We ran transition-state theory on optB88-vdW//r2SCAN+rVV10 on the reaction Mo(CO)6 → Mo(CO)5* + CO at a full inhibitor layer of octylphosphonic acid (bound by OctPO3H2 + OH* → PC8H18O3* + H2O; 4.1 per nm²), less one molecule per cell, on amorphous SiO2 with 4.1 OH per nm² (1.45 nm² cell, gas at 10 Pa) (remark: not checked against measurements; an unconfirmed saddle; one patch of a glass that a learned potential made; the reference layer relaxed to a lower form; the separated products may be too high; the slab has a lower form; with estimated vibrations) and found that its log10 of net reaction events per site per second at 150 °C, disregarding competing reactions is -16.3, its log10 of net reaction events per site per second at 250 °C, disregarding competing reactions is -13.3 and its log10 of net reaction events per site per second at 350 °C, disregarding competing reactions is -11.2.

We ran r2SCAN+rVV10 on the reaction C2F3O* + H2 → C2HF3O + H* at a full inhibitor layer of CF3COOH (bound by CF3COOH → C2OF3* + O* + ½ H2; 3.9 per nm²) on bare Mo(110) (1.54 nm² cell) and found that its d$_{TS}$(H–C) of the bond formed in the reaction is 1.69 angstrom, its interatomic H–H distance at the TS for a bond that breaks is 1.02 angstrom, its shorter of the two scissile oxygen–molybdenum bond distances at the transition state is 2.18 angstrom, its oxygen–molybdenum distance in the transition state for the longer of the two such bonds broken in the reaction is 2.79 angstrom, its smallest of the 3 scissile carbon–molybdenum bond distances at the transition state is 2.25 angstrom and its longest carbon–molybdenum distance in the transition state among the 3 such bonds broken in the reaction is 2.38 angstrom.

When the reaction MoCl5 → MoCl4* + Cl* at a full inhibitor layer of (dimethylamino)trimethylsilane (bound by SiMe3(NMe2) → SiC3H9* + C2H6N*; 1.2 per nm²) on tungsten (110) surface with an ordered (2×1) oxygen adlayer in three-fold hollows at half-monolayer coverage (1.70 nm² cell) is calculated with rev-vdW-DF2//r2SCAN+rVV10 (remark: not checked against measurements), the ΔE$_{TS}$ (vs. separated reactants) is -0.98 eV.

We ran rev-vdW-DF2//r2SCAN+rVV10 on the reaction [C3H4F3S]* + Hf(NMe2)4 → NMe2* + [C3H4F3S]Hf(NMe2)3 (Hf(NMe2)4 = tetrakis(dimethylamido)hafnium) at a full inhibitor layer of CF3C2H4SH (bound by CF3C2H4SH → C3H4SF3* + ½ H2; 5.7 per nm²), less one molecule per cell, on clean (0001) facet of Ru (1.57 nm² cell) (remark: not checked against measurements; a surface atom is drawn up, over an unknown barrier; from a constrained structure, not a true saddle; the reference layer relaxed to a lower form) and found that its ΔE$_{TS}$ (vs. separated reactants) is 5.40 eV and its activation barrier from the adsorbed state is 5.82 eV.